First-principles data

According to PET-OMat-S (machine-learned potential), cubic Co3IrN (Pm-3m, #221) has a polycrystalline shear modulus in the Voigt-Reuss-Hill approximation of 96.59 GPa, a VRH-averaged elastic modulus E of 250.9 GPa, an elastic stiffness constant C11 of 347.5 GPa, an elastic stiffness constant C12 of 138.2 GPa, an elastic stiffness constant C44 of 91.56 GPa and an isotropic Poisson ratio (VRH) of 0.299.
At the MACE-MPA-0+D3(BJ) (machine-learned potential) level, monoclinic AsITe (C2, #5) shows a polycrystalline shear modulus in the Voigt-Reuss-Hill approximation of 12.17 GPa, a VRH-averaged elastic modulus E of 31.59 GPa, a highest Γ-point phonon frequency of the simulation cell of 218.8 1/cm, an energy difference ΔE with respect to the P21/m ordered configuration of 57.01 meV per atom and an isotropic Poisson ratio (VRH) of 0.298.
At the MACE-MPA-0 (machine-learned potential) level, monoclinic Bi2O2S3Sr2 (C2/m, #12) shows a polycrystalline shear modulus in the Voigt-Reuss-Hill approximation of 15.28 GPa, a VRH-averaged elastic modulus E of 40.07 GPa, an isotropic Poisson ratio (VRH) of 0.312, a longitudinal sound velocity v_l (polycrystalline) of 3.144 km/s, a shear sound speed (polycrystalline) of 1.645 km/s and a Debye temperature derived from elastic moduli of 191.1 K.
At the PBEsol level, Ga2PSb (P3m1) shows a polycrystalline shear modulus in the Voigt-Reuss-Hill approximation of 35.25 GPa, a VRH-averaged elastic modulus E of 89.12 GPa, an elastic stiffness constant C11 of 111.0 GPa, an elastic stiffness constant C12 of 44.50 GPa, an elastic stiffness constant C13 of 28.32 GPa and an elastic stiffness constant C33 of 142.9 GPa.
According to MACE-MPA-0 (machine-learned potential), tetragonal AlGaRh4Sc2 (P4/mmm, #123) has a polycrystalline shear modulus in the Voigt-Reuss-Hill approximation of 77.96 GPa, a VRH-averaged elastic modulus E of 203.4 GPa, an elastic stiffness constant C11 of 284.5 GPa, an elastic stiffness constant C12 of 104.0 GPa, an elastic stiffness constant C13 of 131.6 GPa and an elastic stiffness constant C33 of 255.6 GPa.
According to SevenNet-0 (machine-learned potential), tetragonal Ga5NiSc (P4/mmm, #123) has a polycrystalline shear modulus in the Voigt-Reuss-Hill approximation of 11.17 GPa, a VRH-averaged elastic modulus E of 31.86 GPa, an elastic stiffness constant C11 of 102.0 GPa, an elastic stiffness constant C12 of 53.29 GPa, an elastic stiffness constant C13 of 60.20 GPa and an elastic stiffness constant C33 of 96.61 GPa.
At the PET-OMat-S (machine-learned potential) level, rhombohedral AgBi6Co (R-3, #148) (fixed CoAgSn6 cell) shows a polycrystalline shear modulus in the Voigt-Reuss-Hill approximation of 11.05 GPa, a VRH-averaged elastic modulus E of 31.92 GPa, an elastic stiffness constant C11 of 122.2 GPa, an elastic stiffness constant C12 of 99.05 GPa, an elastic stiffness constant C13 of 85.58 GPa and an elastic stiffness constant C33 of 101.6 GPa.
At the PBEsol level, MgHg4STe4 (I-4m2) shows a polycrystalline shear modulus in the Voigt-Reuss-Hill approximation of 12.96 GPa, a VRH-averaged elastic modulus E of 35.33 GPa, an elastic stiffness constant C11 of 67.45 GPa, an elastic stiffness constant C12 of 26.08 GPa, an elastic stiffness constant C13 of 37.65 GPa and an elastic stiffness constant C33 of 51.30 GPa.
At the PET-MAD-S 1.6 (machine-learned potential) level, trigonal AsB4NP2 (P3m1, #156) shows a polycrystalline shear modulus in the Voigt-Reuss-Hill approximation of 111.1 GPa, a VRH-averaged elastic modulus E of 273.7 GPa, an elastic stiffness constant C11 of 304.5 GPa, an elastic stiffness constant C12 of 136.6 GPa, an elastic stiffness constant C13 of 35.72 GPa and an elastic stiffness constant C33 of 514.2 GPa.
At the MACE-MPA-0 (machine-learned potential) level, cubic Fe4IrTi (F-43m, #216) shows a polycrystalline shear modulus in the Voigt-Reuss-Hill approximation of 84.28 GPa, a VRH-averaged elastic modulus E of 210.8 GPa, an elastic stiffness constant C11 of 248.4 GPa, an elastic stiffness constant C12 of 86.80 GPa, an elastic stiffness constant C44 of 86.68 GPa and an isotropic Poisson ratio (VRH) of 0.250.
At the PET-OMat-S (machine-learned potential) level, tetragonal La2MnNi3Si4 (P-4m2, #115) shows a polycrystalline shear modulus in the Voigt-Reuss-Hill approximation of 58.35 GPa, a VRH-averaged elastic modulus E of 145.9 GPa, an elastic stiffness constant C11 of 171.5 GPa, an elastic stiffness constant C12 of 47.98 GPa, an elastic stiffness constant C13 of 73.95 GPa and an elastic stiffness constant C33 of 143.0 GPa.
According to LDA, GeBr2 (P-3m1) has a polycrystalline shear modulus in the Voigt-Reuss-Hill approximation of 11.46 GPa, a VRH-averaged elastic modulus E of 29.32 GPa, an elastic stiffness constant C11 of 51.21 GPa, an elastic stiffness constant C12 of 15.73 GPa and an elastic stiffness constant C13 of 12.38 GPa.
At the MACE-MPA-0 (machine-learned potential) level, tetragonal AuCrPd6 (P4/mmm, #123) (remark: not the ground state) shows a polycrystalline shear modulus in the Voigt-Reuss-Hill approximation of 53.47 GPa, a VRH-averaged elastic modulus E of 142.7 GPa, an elastic stiffness constant C11 of 231.6 GPa, an elastic stiffness constant C12 of 78.59 GPa, an elastic stiffness constant C13 of 125.0 GPa and an elastic stiffness constant C33 of 172.1 GPa.
At the EAM (force field) level, FeCo3Pd (P-1) (P-1 order with 62% unlike pairs) shows a polycrystalline shear modulus in the Voigt-Reuss-Hill approximation of 46.03 GPa, a VRH-averaged elastic modulus E of 126.4 GPa, a highest Γ-point phonon frequency of the simulation cell of 280.2 1/cm, an energy difference ΔE with respect to the Cm ordered configuration of 0.347 meV per atom, an isotropic Poisson ratio (VRH) of 0.373 and a longitudinal sound velocity v_l (polycrystalline) of 4.939 km/s.
According to PET-OMat-S (machine-learned potential), MgAgAs-type ErNiSb has a polycrystalline shear modulus in the Voigt-Reuss-Hill approximation of 62.58 GPa, a VRH-averaged elastic modulus E of 153.3 GPa, an elastic stiffness constant C11 of 196.1 GPa, an elastic stiffness constant C12 of 41.45 GPa, an elastic stiffness constant C44 of 54.31 GPa and an isotropic Poisson ratio (VRH) of 0.225.
According to MACE-MPA-0 (machine-learned potential), hexagonal Mg7Pb (P-6m2, #187) has a polycrystalline shear modulus in the Voigt-Reuss-Hill approximation of 14.79 GPa, a VRH-averaged elastic modulus E of 39.11 GPa, an elastic stiffness constant C11 of 54.47 GPa, an elastic stiffness constant C12 of 26.75 GPa, an elastic stiffness constant C13 of 26.23 GPa and an elastic stiffness constant C33 of 62.91 GPa.
According to PET-MAD-S 1.6 (machine-learned potential), rhombohedral Hg2Mg2S3Te (R3m, #160) has a polycrystalline shear modulus in the Voigt-Reuss-Hill approximation of 15.47 GPa, a VRH-averaged elastic modulus E of 41.98 GPa, an elastic stiffness constant C11 of 75.06 GPa, an elastic stiffness constant C12 of 38.73 GPa, an elastic stiffness constant C13 of 32.52 GPa and an elastic stiffness constant C33 of 81.24 GPa.
At the PBEsol level, tetragonal Ca6O2SiSn (P4/mmm, #123) shows a polycrystalline shear modulus in the Voigt-Reuss-Hill approximation of 51.22 GPa, a VRH-averaged elastic modulus E of 120.7 GPa, an elastic stiffness constant C11 of 132.7 GPa, an elastic stiffness constant C12 of 24.82 GPa, an elastic stiffness constant C13 of 29.89 GPa and an elastic stiffness constant C33 of 128.2 GPa.
According to PET-MAD-S 1.6+D3(BJ) (machine-learned potential), orthorhombic C8H6Br2N2 (Pca2_1, #29) has a polycrystalline shear modulus in the Voigt-Reuss-Hill approximation of 4.48 GPa, a VRH-averaged elastic modulus E of 11.55 GPa and an isotropic Poisson ratio (VRH) of 0.288.
According to PBEsol, Sc6In2BN (P4/mmm) has a polycrystalline shear modulus in the Voigt-Reuss-Hill approximation of 77.63 GPa, a VRH-averaged elastic modulus E of 183.9 GPa, an elastic stiffness constant C11 of 200.4 GPa, an elastic stiffness constant C12 of 45.08 GPa, an elastic stiffness constant C13 of 42.65 GPa and an elastic stiffness constant C33 of 214.2 GPa.
According to rev-vdW-DF2, monoclinic BiLiS (P2_1/m, #11) has a polycrystalline shear modulus in the Voigt-Reuss-Hill approximation of 14.12 GPa, a VRH-averaged elastic modulus E of 35.46 GPa, an isotropic Poisson ratio (VRH) of 0.256, a longitudinal sound velocity v_l (polycrystalline) of 2.768 km/s, a shear sound speed (polycrystalline) of 1.586 km/s and a Debye temperature derived from elastic moduli of 180.7 K.
According to MACE-MPA-0 (machine-learned potential), rhombohedral NScTi2 (R-3m, #166) (fixed Ti2GaN cell) has a polycrystalline shear modulus in the Voigt-Reuss-Hill approximation of 58.95 GPa, a VRH-averaged elastic modulus E of 162.6 GPa, an elastic stiffness constant C11 of 384.9 GPa, an elastic stiffness constant C12 of 135.0 GPa, an elastic stiffness constant C13 of 169.0 GPa and an elastic stiffness constant C33 of 305.2 GPa.
At the PBEsol level, trigonal Ca3Cu2Hg2P4 (P-3m1, #164) shows a polycrystalline shear modulus in the Voigt-Reuss-Hill approximation of 36.58 GPa, a VRH-averaged elastic modulus E of 93.46 GPa, an elastic stiffness constant C11 of 153.2 GPa, an elastic stiffness constant C12 of 48.87 GPa, an elastic stiffness constant C13 of 39.79 GPa and an elastic stiffness constant C33 of 90.02 GPa.
At the GFN1-xTB (tight binding) level, orthorhombic Ag7Cu (Fmmm, #69) shows a polycrystalline shear modulus in the Voigt-Reuss-Hill approximation of 19.72 GPa, a VRH-averaged elastic modulus E of 55.80 GPa, an isotropic Poisson ratio (VRH) of 0.415, a longitudinal sound velocity v_l (polycrystalline) of 3.825 km/s, a shear sound speed (polycrystalline) of 1.460 km/s and a Debye temperature derived from elastic moduli of 186.9 K.